Calculated properties

NbV2Sb in Ama2; DFT (PBEsol); Debye temperature ΘD from the average sound velocity: 426.6 K
ZrSc2Ti3Sn3 in Amm2; r2SCAN meta-GGA; Debye temperature ΘD from the average sound velocity: 330.0 K
monoclinic In6AlAs2Sb5 in Cm; SevenNet-0 (machine-learned potential); Debye temperature ΘD from the average sound velocity: 167.4 K
monoclinic Hf2TiSi2 in C2/m; r2SCAN meta-GGA; Debye temperature ΘD from the average sound velocity: 391.1 K
TiAl3-type Pd3In; HSE06 hybrid DFT; Debye temperature ΘD from the average sound velocity: 270.4 K
orthorhombic In5GaAs4Sb2 in Pmm2; PET-MAD-S 1.6 (machine-learned potential); Debye temperature ΘD from the average sound velocity: 228.1 K
monoclinic AuCoS2 in P2/c; r2SCAN meta-GGA; Debye temperature ΘD from the average sound velocity: 327.8 K
orthorhombic HfZr2C2 in Immm; HSE06 hybrid DFT; Debye temperature ΘD from the average sound velocity: 509.3 K
tetragonal Li2PbGeSe4 in I-42m; DFT (PBEsol); Debye temperature ΘD from the average sound velocity: 207.7 K
monoclinic RuCu4Al5 in C2/m; r2SCAN meta-GGA; Debye temperature ΘD from the average sound velocity: 487.5 K
orthorhombic cadmium zirconate in Pnma, using the CaZrO3 cell parameters; DFT (PBEsol); Debye temperature ΘD from the average sound velocity: 466.2 K
hexagonal VPdS2 in P-6m2; HSE06 hybrid DFT; Debye temperature ΘD from the average sound velocity: 430.3 K
triclinic AlSe2 in P1, using the GaSe2 cell parameters; r2SCAN meta-GGA; Debye temperature ΘD from the average sound velocity: 221.5 K
monoclinic MoSeTe in C2/m; rVV10; Debye temperature ΘD from the average sound velocity: 185.6 K
trigonal MgCd3Se3Te in P3m1; r2SCAN meta-GGA; Debye temperature ΘD from the average sound velocity: 186.4 K
CdSnTe2 in P4/mmm, on the lattice of PbSnTe2; r2SCAN meta-GGA; Debye temperature ΘD from the average sound velocity: 178.7 K
orthorhombic Ti2AlSi2 in Immm; r2SCAN meta-GGA; Debye temperature ΘD from the average sound velocity: 640.3 K
tetragonal Sc2TiPd in P4/mmm; r2SCAN meta-GGA; Debye temperature ΘD from the average sound velocity: 356.6 K
KGaBr6 in P1, on the lattice of RbGaBr6; DFT (PBEsol); Debye temperature ΘD from the average sound velocity: 70.55 K
trigonal AuSnSb in P3m1; r2SCAN meta-GGA; Debye temperature ΘD from the average sound velocity: 158.8 K
monoclinic MgCuAlTe3 in Cm; r2SCAN meta-GGA; Debye temperature ΘD from the average sound velocity: 225.1 K
tetragonal In4Al2Sb3As3 in P-4m2; r2SCAN meta-GGA; Debye temperature ΘD from the average sound velocity: 252.3 K
monoclinic Cr2Mo5 in C2/m; r2SCAN meta-GGA; Debye temperature ΘD from the average sound velocity: 479.1 K
orthorhombic In3B2PAs4 in Imm2; MACE-MPA-0 (machine-learned potential); Debye temperature ΘD from the average sound velocity: 218.6 K